Crystal	Symmetry	Case	Method	Remark	E_surf [J m-2]
HfBe₈Sn₇As₁₆(101)	#82	-	DFT (r2SCAN)	may be polar	0.91
Mg₂InSbN₄(010)	#7	-	r2SCAN+rVV10	-	1.58
Ag3AuCd	P21/m	(10-1) surface	DFT (r2SCAN)	-	0.95
Cd₂ZnTe₃(101)	#9	-	DFT (r2SCAN)	-	0.28
Cu2HgSnTe2S2	Fmm2	(001) surface	r2SCAN+rVV10	-	0.44
Ba₄Sn₁₁NbO₁₆(100)	#6	-	DFT (r2SCAN)	-	0.40
BaCu₃Si₂(110)	#63	-	DFT (r2SCAN)	-	0.72
La₂EuO₃(0001)	#164	-	r2SCAN+rVV10	-	1.34
SbPO2F6	P-1	(011) surface	r2SCAN+rVV10	-	0.15
SrAg₉Zn₂(112)	#141	-	DFT (r2SCAN)	-	0.95
GaS2	P-1	(010) surface	r2SCAN+rVV10	-	0.15
ZrTa₂C₂(0001)	#166	-	DFT (r2SCAN)	-	3.01
Pd₃S₈(101̄1)	#148	-	DFT (r2SCAN)	-	0.31
Ca₅Al₂Sb₆(010)	#55	-	r2SCAN+rVV10	-	0.80
MgRhSn₄(103)	#140	-	RPBE	-	0.36
cubic perovskite TlMgF₃(211)	-	-	DFT (r2SCAN)	-	0.58
ScAgIn	P-62m	(21-31) surface	DFT (r2SCAN)	-	1.16
Ca₂NBr(101̄7)	#166	-	DFT (r2SCAN)	-	0.56
Al2AsP	P-4m2	(112) surface	DFT (r2SCAN)	-	0.94
V2ReOs	Fm-3m	(331) surface	DFT (r2SCAN)	-	3.44
Rb₁₆CuHg₇F₃₂(010)	#47	-	DFT (r2SCAN)	-	0.24
Ca₂Ga₂Se₂S₃(11̄1)	#1	-	DFT (r2SCAN)	perhaps lowered by a distortion	0.34
inverse spinel Zn₂SnO₄(110)	#74	-	r2SCAN+rVV10	may be polar	1.77
PrAgGe(0001)	#186	-	DFT (r2SCAN)	-	1.35
Ag₂GeSe₂S(100)	#36	-	r2SCAN+rVV10	-	0.24
Cd₅OS₄(130)	#82	-	r2SCAN+rVV10	-	0.76
NaInSn₂(001)	#19	-	DFT (r2SCAN)	-	0.42
1H-CaAlSi(112̄2)	-	-	DFT (r2SCAN)	-	0.91
LiMn3O6	Cm	(001) surface	DFT (r2SCAN)	may be polar	1.01
Zr₂TiN(202̄1)	#194	-	DFT (r2SCAN)	-	1.73
Hf6Zr3O	Cmc21	(100) surface	DFT (r2SCAN)	-	1.99
Cr₂Rh₃(001)	#139	-	r2SCAN+rVV10	-	2.42